Calculated properties

- a-InGaZnO₄ with surface OH (rearranged structure) after OH → Cl exchange at 5.2 sites/nm², in-plane supercell area: 1.16 nm2: r2SCAN+rVV10 (remark: a rebuilt layer, which a real surface needn't reach; one patch of a glass that a learned potential made) vacuum level offset between the modified and unmodified surfaces (modified minus unmodified), referenced to the bulk-like region of the slab 1.04 eV
- alpha-quartz SiO₂ (P3₂21), C_O–B_Si, charge -1, spin 1, about C1 symmetry, nucleus: O with 1 B at 1.47 Å and 1 Si at 1.57 Å, 2.5 Å from the atom with the most spin: DD-PBE0 on HSE06 geometries isotropic hyperfine parameter a for ¹⁷O -10.2 MHz, ¹⁷O axial hyperfine parameter b with A∥ = a + 2b -1.91 MHz, eQV_zz/h at the ¹⁷O nucleus -6.06 MHz, Voronoi spin population of the atom 0.026 electrons